Calculated properties

Cs3H2F (Immm); PBEsol+D3; calculated min. direct gap 2.639 eV
PbCd2SeTe2 (P3m1), at 0.5 GPa; r2SCAN+SOC; cell volume per atom 36 Å3/atom
PbAg2SiO4 (I-4, #82); HSE12s; calculated electronic band gap 2.7 eV
8H-silicon carbide; TASK; calculated min. direct gap 3.649 eV; vs lab value: SiC (cubic, F-43m): smallest direct gap 6.0 eV (300 K)
CSe2 (P42/mnm), started as P41212; r2SCAN+D3(BJ); cell volume per atom 31 Å3/atom
TcBa2O4 (I4/mmm, #139); PBEsol; cell volume per atom 15 Å3/atom
As2SSe2 (C2/m, #12), at p = 2 GPa; rMS-RPBEl; median photon energy of the optical transitions 2.749 eV
AlGaAs2 (Pmc21, #26); PBEsol (remark: doubtful); static k value 13
Al2In2ScN5 (R3m, #160); r²SCAN; calculated min. direct gap 0.757 eV
Sn2SeTe (Pmn21, #31), +0.8% uniaxial deformation along [100]; r2SCAN+rVV10; cell volume per atom 30 Å3/atom
Pb2InLa6 (P-62m, #189); vdW-DF3-opt1 (remark: doubtful: it includes the strain energy of another functional's geometry); formation enthalpy -0.4 eV atom⁻¹
MnRu5Sn6 (C2/m); HSE06; calculated electronic band gap 0.0 eV
Mg4RbSb3 (P4/mmm, #123), -1% uniaxial deformation along [001]; HSE06; cell volume per atom 31 Å3/atom
Al3Ga5Se5S3 (P3m1, #156), at p = 3 GPa; rev-vdW-DF2; cell volume per atom 22 Å3/atom
CdCa2Te3 (Immm, #71); r²SCAN; formation enthalpy -1.4 eV atom⁻¹
TlZn2Nb (P4/mmm, #123); MS-B86bl; cell volume per atom 17 Å3/atom